Simulation summary

| Crystal | System | Method | Remark | Result |
|---|---|---|---|---|
| gaseous InCl2(OSiH3)⁻ | doublet, anion of: dichloro(siloxo)indium | ωB97X-D3(BJ) | - | zero-point energy 0.836 eV; lowest harmonic wavenumber 36 cm-1; highest harmonic wavenumber 2189 cm-1 |
| gaseous W(CO)4(CNMe)⁺ | doublet, cation of: tetracarbonyl(methyl isocyanide)tungsten | ωB97X-D3(BJ) | - | zero-point energy 2.185 eV |
| gaseous CoHF⁺ | triplet, cation of: fluorohydridocobalt | ωB97X-D3(BJ) | - | zero-point energy 0.179 eV |
| gaseous MgH⁻ | singlet, anion of: magnesium monohydride | ωB97X-D3(BJ) | - | zero-point energy 0.067 eV; harmonic wavenumber 1077 cm-1 |
| gaseous IrH(chd)⁻ | doublet, anion of: (1,3-cyclohexadiene)hydridoiridium | ωB97X-D3(BJ) | - | zero-point energy 3.500 eV |
| gaseous Au(CO)⁻ | singlet, anion of: carbonylgold | ωB97X-D3(BJ) | - | zero-point energy 0.147 eV |
| gaseous Ag(dmae)⁺ | doublet, cation of: (2-dimethylaminoethoxo)silver | ωB97X-D3(BJ) | - | zero-point energy 3.902 eV |
| gaseous Y(MeCp) | name: (methylcyclopentadienyl)yttrium | ωB97X-D3(BJ) | a ground state's spin is unsure | zero-point energy 3.055 eV |
| gaseous Zr(NEtMe)4⁻ | doublet, anion of: tetrakis(ethylmethylamido)zirconium (TEMAZ) | ωB97X-D3(BJ) | more diffuse functions might bind the anion more; the ion is at best metastable | zero-point energy 11.864 eV |
| gaseous Cu(thd)⁺ | doublet, cation of: (2,2,6,6-tetramethyl-3,5-heptanedionato)copper | ωB97X-D3(BJ) | - | zero-point energy 7.745 eV |
| gaseous Se(OH)(OMe)⁻ | doublet, anion of: hydroxo(methoxo)selenium | ωB97X-D3(BJ) | - | zero-point energy 1.443 eV; lowest harmonic wavenumber 58 cm-1; highest harmonic wavenumber 3869 cm-1 |
| gaseous AlS⁻ | singlet, anion of: aluminium monosulfide | ωB97X-D3(BJ) | - | zero-point energy 0.037 eV; harmonic wavenumber 602 cm-1 |